Crystal	System	Method	Remark	Result
dried amorphous SiO2, with strained, exposed Si and 1.4 free OH per nm²	C atom (in C3H8N; bonded to 3 H and C) of reacted Zr(NEtMe)4 (split into C9H24N3Zr (on O and Si) and C3H8N (on Si)), coverage 0.69 per nm²	r2SCAN ΔSCF on r2SCAN+rVV10 geometries	not checked against measurements; one small patch, and a learned potential made the glass; the surface is metastable, as it has a lower form; other products may be lower	core-level C 1s binding-energy shift (relative to C bonded to 3 H and C in gaseous Zr(NEtMe)4) -0.30 eV; initial-state part of the C 1s shift (relative to C bonded to 3 H and C in gaseous Zr(NEtMe)4) 0.34 eV; final-state (screening) part of the C 1s shift (relative to C bonded to 3 H and C in gaseous Zr(NEtMe)4) -0.64 eV
bare Ru(0001)	C atom (bonded to 3 H and C; one of 2 alike) of intact adsorbed iPrOH, coverage 0.99 per nm²	r2SCAN ΔSCF on r2SCAN+rVV10 geometries	not checked against measurements	core-level C 1s binding-energy shift (relative to C bonded to 3 H and C in gaseous iPrOH, after adding the adsorbate-free surface's work function) -1.03 eV; initial-state part of the C 1s shift (relative to C bonded to 3 H and C in gaseous iPrOH, after adding the adsorbate-free surface's work function) 1.23 eV; final-state (screening) part of the C 1s shift (relative to C bonded to 3 H and C in gaseous iPrOH, after adding the adsorbate-free surface's work function) -2.26 eV